Computed values

| Compound | Symmetry | System | Method | Frequency at which the normalised accumulated lattice thermal conductivity reaches 50% [cm⁻¹] | Frequency at which the normalised accumulated lattice thermal conductivity reaches 90% [cm⁻¹] |
|---|---|---|---|---|---|
| gamma-Si3N4 | #227 | T = 600 K | r2SCAN | 192 | 503 |
| CdSbP | C2 | at 600 K | r2SCAN+rVV10 | 27 | 73 |
| strontium gallium telluride SrGa2Te4 | #66 | T = 300 K | r2SCAN+rVV10 | 33 | 89 |
| Al2MgSiN4 | #121 | T = 300 K | r2SCAN | 169 | 371 |
| yttrium chloride Y2Cl3 | #12 | T = 300 K | r2SCAN+rVV10 | 57 | 125 |
| Mg3CdTe4 | P-4m2 | at 300 K | r2SCAN+rVV10 | 26 | 67 |
| Na2CaVO(PO4)2 | Pnma | at 600 K | r2SCAN+U | 71 | 236 |
| ThOS | P4/nmm | at 300 K | r2SCAN | 60 | 302 |
| elpasolite CrNaRb2F6 | - | T = 300 K | r2SCAN+U | 54 | 124 |
| cesium palladium chloride Cs2PdCl4 | #123 | T = 300 K | r2SCAN+rVV10 | 24 | 54 |
| calcium magnesium manganese oxide Ca3MgMnO6 | #167 | T = 600 K | r2SCAN+U | 104 | 327 |
| 2H-WS2 | P63/mmc | at 300 K | r2SCAN+rVV10 | 104 | 142 |
| perovskite RbMnF3 | Pm-3m | at 300 K | r2SCAN+U | 109 | 263 |
| nickel oxide NiO2 | #166 | T = 300 K | r2SCAN+U+rVV10 | 167 | 320 |
| bismuth iron indium oxide BiFeIn2O6 | #146 | T = 300 K | r2SCAN+U | 43 | 149 |
| aluminum sulfide Al2S3 | #9 | T = 300 K | r2SCAN | 59 | 150 |
| MnB2O4 | #15 | T = 600 K | r2SCAN+U | 143 | 680 |
| strontium gallium tantalum oxide Sr4GaTaO8 | #65 | T = 300 K | r2SCAN | 66 | 325 |
| zinc zirconium fluoride Zn2ZrF8 | #12 | T = 300 K | r2SCAN | 52 | 209 |
| titanium iron silicide TiFe4Si3 | #123 | T = 300 K | r2SCAN | 203 | 319 |
| HfB2O5 | P21/c | at 300 K | r2SCAN | 68 | 245 |
| calcium cobalt niobium oxide Ca2CoNbO6 | #14 | T = 300 K | r2SCAN+U | 80 | 253 |
| CdSiAsP | #9 | T = 600 K | r2SCAN | 32 | 79 |
| Ba3GaB3O9 | #148 | T = 300 K | r2SCAN | 51 | 107 |